Computed values

Q: What does DFT (r2SCAN) give for Sc3CuO in Pm-3m?
A: The ρ is 4.41 g/cc, the decomposition energy (negative if stable) is 106 meV atom⁻¹, the crystal binding energy relative to isolated atoms is 5.14 eV atom⁻¹ and the N(EF) is 0.75 per eV per atom.

Task: estimate the DFT (r2SCAN) result for WC-type TaC.
Answer: ρ 13.86 g/cc, crystal binding energy relative to isolated atoms 8.05 eV atom⁻¹ and N(EF) 0.379 per eV per atom
In the lab, TaC (NaCl-type, Fm-3m) shows a cohesive energy of 8.485 eV per atom. In the lab, TaC (face-centred cubic, Fm-3m) shows a density of 14.3 g/cm³.

Task: estimate the DFT (r2SCAN) result for TlCuTiTe3 in P21/m.
Answer: ρ 6.93 g/cc, decomposition energy (negative if stable) 5 meV atom⁻¹ and crystal binding energy relative to isolated atoms 3.47 eV atom⁻¹

Q: What does DFT (r2SCAN) give for Mg6Ir2B in Pmm2?
A: The ρ is 5.52 g/cc, the crystal binding energy relative to isolated atoms is 3.69 eV atom⁻¹ and the N(EF) is 0.326 per eV per atom.